First-principles data

DFT-HSE06 predicts that a Pb-on-Bi substitution (6-fold site) in Bi3ScO6 (P2_1/c, monoclinic) (site fraction 1/12) has a calculated largest energy gap near the Fermi level of 1.752 eV, a calculated energy gap between occupied and unoccupied states of 0.853 eV, a net spin magnetisation per cell of 1 μ_B and a highest spin moment of any atom of 0.208 μ_B.

DFT-HSE06 predicts that a Cl-on-F substitution (6-fold site) in AuNaCs2F6 (I4/mmm, tetragonal) (site fraction 1/18) has a calculated largest energy gap near the Fermi level of 3.005 eV and a calculated energy gap between occupied and unoccupied states of 2.989 eV.